First-principles data

O adatom on a bare rutile-GeO2(110) slab, 0.93/nm² coverage
functional: r²SCAN+rVV10
net atoms-in-molecules (Bader) charge on the adsorbate: -0.53 e
adsorption-induced vacuum level shift: 0.07 eV
modulus of the adsorbate's Hirshfeld-projected spin magnetic moment: 0.00 μ_B